[r2SCAN meta-GGA] orthorhombic BaSi6ON8 (Imm2), at 600 K: wavenumber below which modes carry 50% of the heat in a polycrystal with 100 nm grains = 241 1/cm, wavenumber below which modes carry 90% of the heat in a polycrystal with 100 nm grains = 559 1/cm
[r2SCAN+U] trigonal BaMnIrO6 (P312), at 300 K: wavenumber below which modes carry 50% of the heat in a polycrystal with 100 nm grains = 68 1/cm, wavenumber below which modes carry 90% of the heat in a polycrystal with 100 nm grains = 225 1/cm
[r2SCAN meta-GGA] orthorhombic YPdAs (Pnma), at 600 K: wavenumber below which modes carry 50% of the heat in a polycrystal with 100 nm grains = 47 1/cm, wavenumber below which modes carry 90% of the heat in a polycrystal with 100 nm grains = 148 1/cm
[r2SCAN meta-GGA] rhombohedral LiRuF6 (R-3), at 300 K: wavenumber below which modes carry 50% of the heat in a polycrystal with 100 nm grains = 58 1/cm, wavenumber below which modes carry 90% of the heat in a polycrystal with 100 nm grains = 225 1/cm
[r2SCAN+U] hexagonal Ba3Fe2TeO9 (P6_3mc), at 300 K: wavenumber below which modes carry 50% of the heat in a polycrystal with 100 nm grains = 62 1/cm, wavenumber below which modes carry 90% of the heat in a polycrystal with 100 nm grains = 213 1/cm
[r2SCAN+rVV10] trigonal Mn2Ga2S5 (P-3m1), at 300 K: wavenumber below which modes carry 50% of the heat in a polycrystal with 100 nm grains = 82 1/cm, wavenumber below which modes carry 90% of the heat in a polycrystal with 100 nm grains = 139 1/cm
[r2SCAN+rVV10] Ba4CaTe5 (R-3m), at 300 K: wavenumber below which modes carry 50% of the heat in a polycrystal with 100 nm grains = 53 1/cm, wavenumber below which modes carry 90% of the heat in a polycrystal with 100 nm grains = 89 1/cm
[r2SCAN meta-GGA] orthorhombic CoSbS3 (Pnma), at 600 K: wavenumber below which modes carry 50% of the heat in a polycrystal with 100 nm grains = 105 1/cm, wavenumber below which modes carry 90% of the heat in a polycrystal with 100 nm grains = 195 1/cm
[r2SCAN meta-GGA] orthorhombic CaLaAl3O7 (Cmm2), at 300 K: wavenumber below which modes carry 50% of the heat in a polycrystal with 100 nm grains = 78 1/cm, wavenumber below which modes carry 90% of the heat in a polycrystal with 100 nm grains = 438 1/cm
[r2SCAN+U] orthorhombic MgCoPdO4 (Imma), at 300 K: wavenumber below which modes carry 50% of the heat in a polycrystal with 100 nm grains = 96 1/cm, wavenumber below which modes carry 90% of the heat in a polycrystal with 100 nm grains = 246 1/cm
[r2SCAN meta-GGA] tetragonal Sr3GeO5 (P4/ncc), at 300 K: wavenumber below which modes carry 50% of the heat in a polycrystal with 100 nm grains = 64 1/cm, wavenumber below which modes carry 90% of the heat in a polycrystal with 100 nm grains = 171 1/cm
[r2SCAN meta-GGA] BeZnSn2As4 (I-42m), at 600 K: wavenumber below which modes carry 50% of the heat in a polycrystal with 100 nm grains = 62 1/cm, wavenumber below which modes carry 90% of the heat in a polycrystal with 100 nm grains = 123 1/cm